DFT results

* Ga7AlAs7Sb in R3m: HSE06 calculated band gap 0.54 eV